Computed values

Task: estimate the PBEsol result for Sn2Si3CGe4 in R3m, No. 160.
Answer: volume 21.7 Å³ per atom